DFT results

compound & system & method & remark & direct multiphonon electron capture cross-section at 300 K, charge state +1 [cm²] \\
\hline
monoclinic hafnium dioxide & ruthenium interstitial, N↑ − N↓ equivalent to 1 μB at q = +1 and 0 μB at q = 0 & DD-r2SCAN + one-dimensional multiphonon theory with HSE06 coupling & other routes probably dominate; such values missed their lab check badly, and real capture can be far faster & 2.7e-18 \\